First-principles data

HoMnO3 in Pnma was studied in r2SCAN+U and HSE06, where its high-frequency dielectric constant ε∞ equals 4.92, its ε_ion equals 12.1, its n equals 2.22, its birefringence equals 0.084, its R (below Eg) equals 0.143 and its electronic polarizability equals 7.58 Å³ per formula unit.
CuInMo2O8 in C2/c, No. 15 (at 600 K) was studied in r2SCAN, where its κL along a in a single 100 nm grain equals 1.6 W/m·K, its lattice thermal conductivity along the b axis within a single 100 nm grain equals 1.1 W/m·K and its κL along c in a single 100 nm grain equals 2.5 W/m·K.